{"formula": "Ta substituting for Ti at the (131) twin boundary in C54 TiSi₂", "case": "solute density 1.37 per nm², axis labels chosen so that a < b < c", "xc": "RPBE", "remark": "not checked against measurements; the solute's site lies off the boundary plane", "E_seg (best site, relative to the matching site in bulk TiSi₂, negative if bound) [eV]": 0.06}